Calculated properties

Bi2Se3, two-dimensional crystal by PBE+D3(BJ) → CBM depth below vacuum 5.01 eV
BiNaF4 (#166) by DFT-LDA → calculated direct gap E_g,dir 4.446 eV
WP2 (Cmc21), (010) surface, 5.6 Å film by PET-OMAD-S (machine-learned potential) → surface energy 1.36 J m-2
CsRb2Sn3Br9 (P-3m1) by GGA-PBE → formation energy -1.29 eV atom⁻¹
Sn4Cu3Au (#12) by DFT-LDA → N(E) within ~0.4 eV of E_F 0.332 states/eV per atom
AlGaScInO6 (#146) by GGA-PBE (remark: doubtful) → directional harmonic mean hole mass ⟨1/m_h*⟩⁻¹ 3.416 m_0
AlScYN3 (#44) by PET-OMat-S+D3(BJ) (machine-learned potential) → average volume per atom 11.4 Å^3/atom
BiSrO2Cl (#63), Se_Cl, 25% Se by GGA-PBEsol → net spin magnetisation per cell 1 μB, largest local spin magnetic moment μ_spin 0.358 μB
Hf2Ti3C2N3 (#8), Si_C (next to 3 Hf and 3 Ti), 25% Si by GGA-PBEsol → a-axis length 10.38 Å, lattice constant b 3.147 Å, cell parameter along the c axis 7.767 Å, average of the 6 shortest interatomic distances from the doping site 2.401 Å, relative change in volume per atom 5.766 %
CdPbTe2 (#160), two-dimensional crystal, 2 layers by GLLB-SC → calculated direct gap E_g,dir 1.605 eV
Bi2InTl (#51), Mg_In, 25% Mg by GGA-PBEsol → N(E) within ~0.4 eV of E_F 0.492 states/eV per atom
BaHg (Pm-3m), (110) surface, 8.7 Å film by GGA-PBEsol → surface energy 0.50 J m-2